First-principles data

formula	symmetry	theory	electrons per atom (filled shells, C 2p)	band centre from the Fermi level (filled shells, C 2p) [eV]	electrons per atom (filled shells, N 2p)	band centre from the Fermi level (filled shells, N 2p) [eV]
Sc3GaCN	P-3m1, trigonal	r²SCAN	3.4	-1.36	4.2	-3.82